| formula | case | theory | remark | onset of the O K-edge absorption (where the cross-section reaches 0.25 Mb) [eV] | centroid of the O K-edge absorption (over 528 to 548 eV) [eV] | peak energy of the O K-edge absorption (1st of 2 peaks) [eV] | peak energy of the O K-edge absorption (2nd of 2 peaks) [eV] |
|---|---|---|---|---|---|---|---|
| amorphous InGaZnO4 (cooled at 3 K/ps) | O atom (neighbours Zn at 1.88 Å (which has 4 O), Ga at 1.91 Å (5 O), In at 2.09 Å (6 O)), defect-free, quenched sample 3, 1 eV broadening, energy scale calibrated to ZnO's measured peak | LAK with a full core hole on r2SCAN geometries | such values missed their lab check; a learned potential made the glass | 531.86 | 538.53 | 533.7 | 536.2 |